Simulation summary

[r2SCAN+rVV10] (0001)-oriented wurtzite AlN between short-circuited (110)-oriented RhAl electrodes, 8 cation planes thick, CsCl-type RhAl strained to fit the film, abrupt single-domain model, polarized from bottom to top, with one N vacancy in the outermost layer at the top interface, one per 83 Å², neutral cell, planes counted from the interface that the polarization points away from (remark: not checked against measurements; the electrode is strained by up to 6.4%): DOS(E_F) of cation plane 1 = 0.0045 per eV per cation, DOS(E_F) of cation plane 2 = 0.00090 per eV per cation, DOS(E_F) of cation plane 3 = 8.3e-05 per eV per cation, DOS(E_F) of cation plane 4 = 1.8e-05 per eV per cation, DOS(E_F) of cation plane 5 = 5.6e-05 per eV per cation, DOS(E_F) of cation plane 6 = 0.00061 per eV per cation
[r2SCAN+rVV10] a shorted capacitor of wurtzite Al0.67Sc0.33N (0001) between Ti-ended TiN(111) electrodes, 8 cation planes thick, ordered alloy with zigzag chains of the rarer cation, rock-salt TiN strained to fit the film, single domain, with 1/3 F added for each outermost cation at its top interface, polarized away from the top interface, planes counted from the interface that the polarization points away from (remark: not checked against measurements; the electrode is strained by up to 5.6%; an interface reacted): DOS(E_F) of cation plane 1 = 0.019 per eV per cation, DOS(E_F) of cation plane 2 = 0.0047 per eV per cation, DOS(E_F) of cation plane 3 = 0.00065 per eV per cation, DOS(E_F) of cation plane 4 = 0.00015 per eV per cation, DOS(E_F) of cation plane 5 = 0.00024 per eV per cation, DOS(E_F) of cation plane 6 = 0.0015 per eV per cation
[r2SCAN+rVV10] a shorted capacitor of wurtzite Al0.67Sc0.33N (0001) between Rh-ended RhAl(001) electrodes, 8 cation planes thick, ordered alloy with zigzag chains of the rarer cation, CsCl-type RhAl strained to fit the film, abrupt single-domain model, polarized from bottom to top, with one N moved from the film's outermost layer into the electrode at the top interface, one per 83 Å², neutral cell, planes counted from the interface that the polarization points away from (remark: not checked against measurements; the electrode is strained by up to 5.3%): DOS(E_F) of cation plane 1 = 0.033 per eV per cation, DOS(E_F) of cation plane 2 = 0.0044 per eV per cation, DOS(E_F) of cation plane 3 = 0.00053 per eV per cation, DOS(E_F) of cation plane 4 = 0.00014 per eV per cation, DOS(E_F) of cation plane 5 = 0.00036 per eV per cation, DOS(E_F) of cation plane 6 = 0.0025 per eV per cation
[r2SCAN+rVV10] (0001)-oriented wurtzite GaN between short-circuited vanadium-terminated VN(111) electrodes, 8 cation planes thick, rock-salt VN strained to fit the film, single domain, planes counted from the interface that the polarization points away from (remark: not checked against measurements; an interface reacted): DOS(E_F) of cation plane 1 = 0.060 per eV per cation, DOS(E_F) of cation plane 2 = 0.0083 per eV per cation, DOS(E_F) of cation plane 3 = 0.0018 per eV per cation, DOS(E_F) of cation plane 4 = 0.00057 per eV per cation, DOS(E_F) of cation plane 5 = 0.00052 per eV per cation, DOS(E_F) of cation plane 6 = 0.0028 per eV per cation
[r2SCAN+rVV10] a shorted capacitor of wurtzite Zn0.67Mg0.33O (0001) between N-ended ZrN(111) electrodes, 8 cation planes thick, ordered alloy with zigzag chains of the rarer cation, rock-salt ZrN strained to fit the film, abrupt single-domain model, planes counted from the interface that the polarization points away from (remark: not checked against measurements; an electrode reconstructed): DOS(E_F) of cation plane 1 = 0.00015 per eV per cation, DOS(E_F) of cation plane 2 = 9.4e-06 per eV per cation, DOS(E_F) of cation plane 3 = 1.6e-06 per eV per cation, DOS(E_F) of cation plane 4 = 1.3e-06 per eV per cation, DOS(E_F) of cation plane 5 = 6.2e-06 per eV per cation, DOS(E_F) of cation plane 6 = 3.5e-05 per eV per cation
[r2SCAN+rVV10] a shorted capacitor of polar (Pca21) Hf0.5Zr0.5O2 (001) between V(110) electrodes, 8 cation planes thick, ordered alloy, bcc V strained to fit the film, abrupt single-domain model, polarization counted from cubic fluorite, polarized from bottom to top, with one O moved from the film's outermost layer into the electrode at the top interface, one per 79 Å², neutral cell, planes counted from the interface that the polarization points away from (remark: not checked against measurements): DOS(E_F) of cation plane 1 = 0.15 per eV per cation, DOS(E_F) of cation plane 2 = 0.011 per eV per cation, DOS(E_F) of cation plane 3 = 0.00090 per eV per cation, DOS(E_F) of cation plane 4 = 0.00015 per eV per cation, DOS(E_F) of cation plane 5 = 0.00047 per eV per cation, DOS(E_F) of cation plane 6 = 0.0050 per eV per cation
[r2SCAN+rVV10] MFM capacitor at V = 0 (film: Pca21 HfO2 (111), both electrodes: Ru (0001)), 6 cation planes thick, hcp Ru strained to fit the film, abrupt single-domain model, polarization counted from cubic fluorite, with 1 O added for each outermost cation at its top interface, polarized toward the top interface, planes counted from the interface that the polarization points away from (remark: not checked against measurements): DOS(E_F) of cation plane 1 = 0.082 per eV per cation, DOS(E_F) of cation plane 2 = 0.0040 per eV per cation, DOS(E_F) of cation plane 3 = 0.00018 per eV per cation, DOS(E_F) of cation plane 4 = 6.6e-05 per eV per cation, DOS(E_F) of cation plane 5 = 0.00083 per eV per cation, DOS(E_F) of cation plane 6 = 0.016 per eV per cation
[r2SCAN+rVV10] a shorted capacitor of polar (Pca21) Hf0.5Zr0.5O2 (001) between W(110) electrodes, 8 cation planes thick, ordered alloy, bcc W strained to fit the film, abrupt single-domain model, polarization counted from cubic fluorite, with Nb in place of the metal of the electrode's first plane at its top interface, polarized toward the top interface, planes counted from the interface that the polarization points away from (remark: not checked against measurements): DOS(E_F) of cation plane 1 = 0.11 per eV per cation, DOS(E_F) of cation plane 2 = 0.0070 per eV per cation, DOS(E_F) of cation plane 3 = 0.00039 per eV per cation, DOS(E_F) of cation plane 4 = 3.9e-05 per eV per cation, DOS(E_F) of cation plane 5 = 0.00013 per eV per cation, DOS(E_F) of cation plane 6 = 0.0016 per eV per cation